First-principles data

With vdW-DF2, we obtain for adsorbed CF4 on bare Ti(0001) (undissociated, 0.84 molecules/nm²) (remark: the same calculation in r2SCAN+rVV10 missed its lab check; the program warned about an electronic state) an adsorption energy (negative if bound) of -0.13 eV.
With rev-vdW-DF2, we obtain for cyclic CCCHCHCHCH adsorbed on the Ir(100) surface a net Bader charge on the adsorbate of -0.35 e, a work function change on adsorption (one adsorbate per 1.19 nm²) of -0.75 eV and a highest harmonic wavenumber of the adsorbate of 3099 cm-1.
Calculations on the reaction Mo(NH3)I2* → Mo(NH3)I* + I* on Mo/N-terminated β-Mo2N(001) with r2SCAN+rVV10//rev-vdW-DF2 (remark: this method puts whole depositions too far uphill) yield a reaction energy (each species adsorbed separately) of -0.22 eV.
With ωB97X-D3(BJ), we obtain for gaseous Mo(N(CH3)2)I3 a dipole moment of 5.06 D.
With r2SCAN ΔSCF on r2SCAN+rVV10 geometries, we obtain for a surface Rh atom (bonded to 9 Rh, and to 2 C of the adsorbate; 0.2 Å above the adsorbate-free surface's top heavy atom) beside intact adsorbed CpH on bare Rh(111) (coverage 1.01 per nm²) (remark: its lab check passed, but had no case like this) a core-level Rh 3d5/2 binding energy (from the Fermi level, calibrated to one measured line) of 307.19 eV, a core-level Rh 3d5/2 binding-energy shift (relative to the substrate's own line) of -0.03 eV, an initial-state part of the Rh 3d5/2 shift (relative to the substrate's own line) of -0.29 eV and a final-state (screening) part of the Rh 3d5/2 shift (relative to the substrate's own line) of 0.26 eV.
Calculations on the Ia-3 phase of In2O3 in which selenium substitutes for 6.25% of the indium atoms (1.9×10²¹ dopants per cm³) (periodically repeated neutral dopants, site with 6 O neighbors and point symmetry 1, r2SCAN lattice constants of the pristine host, no SOC) with r²SCAN (remark: not checked against measurements; another form is close in energy, and other methods may prefer it) yield a shift on doping of the lowest level into which the conduction band edge splits of -1.401 eV, a spectral weight of the lowest level into which the conduction band edge splits of 20 %, a shift on doping of the second-lowest level into which the conduction band edge splits of 0.356 eV and a spectral weight of the second-lowest level into which the conduction band edge splits of 66 %.
With HSE06 on r2SCAN geometries, we obtain for a Zn atom (bonded to 4 O at 1.96 to 2.01 Å) in amorphous oxide of Ga and Zn in the atomic ratio 1:5 (quenched structure 3, no defects) (remark: such values missed their lab check; a learned potential made the glass; the sign means little, as η is near 1) a quadrupole coupling C_Q of ⁶⁷Zn of 7.9 MHz.
Calculations on a Ga atom (bonded to 4 O; 3.09 Å from the defect) at an O vacancy (charge 0; the missing O was bonded to 1 Ga and 2 Zn; nearest metals Zn at 1.4 Å, Ga at 1.7 Å, Zn at 1.9 Å, Ga at 3.1 Å and Ga at 3.4 Å) in amorphous oxide of Ga and Zn in the atomic ratio 1:1 with r²SCAN (remark: such values missed their lab check; a learned potential made the glass) yield a quadrupole coupling C_Q of ⁷¹Ga of 11.0 MHz and a field-gradient asymmetry η of 0.58.
Calculations on F diffusion along the bcc W Σ5[001](210) STGB with r²SCAN (remark: this method missed its lab check) yield a migration barrier of the interstitial F (along [001]) of 0.62 eV and a migration barrier of the interstitial F (along [1-20]) of 2.10 eV.
Calculations on substitutional silver in cubic diamond (carbon) (charge -2, spin 1/2, about Cs symmetry, nucleus: C with 4 C at 1.52 to 1.55 Å, 2.31 Å from the atom with the most spin) with HSE06 yield a principal ¹³C hyperfine value (smallest in size) of 26.9 MHz, a principal ¹³C hyperfine value (middle in size) of 27.2 MHz, a principal ¹³C hyperfine value (largest in size) of 36.0 MHz and a core-polarization part of the isotropic ¹³C hyperfine coupling of -2.53 MHz.
Calculations on the carbon-titanium pair (C_{N}–Ti_{Al}) in wurtzite aluminum nitride (P6_3mc, hexagonal) (charge -1, spin 1/2, about Cs symmetry, nucleus: Al with 1 C at 1.89 Å and 3 N at 1.90 to 1.91 Å, 3.14 Å from the atom with the most spin, mean of 2 alike) with PBEsol on HSE06 geometries (remark: the isotropic part lacks core polarization) yield an isotropic ²⁷Al hyperfine coupling a of 4.42 MHz and an axial ²⁷Al hyperfine coupling b (A∥ = a + 2b) of 1.10 MHz.
With HSE06 ΔSCF on r2SCAN geometries, we obtain for an O atom (neighbours Ga at 1.90 Å (which has 4 O), Ga at 1.92 Å (4 O), In at 2.08 Å (4 O); 2.44 Å from the defect) at an O vacancy (charge 0; the missing O was bonded to 3 Ga; nearest metals Ga at 1.4 Å, Ga at 1.7 Å, Ga at 2.0 Å, Ga at 3.3 Å and Ga at 3.7 Å) in amorphous indium gallium zinc oxide with an atomic ratio of In:Ga:Zn = 1:4:1 (remark: not checked against measurements; a learned potential made the glass; includes a lasting rearrangement of the glass) a core-level O 1s binding-energy shift (relative to its element's mean in the defect-free film) of 0.62 eV.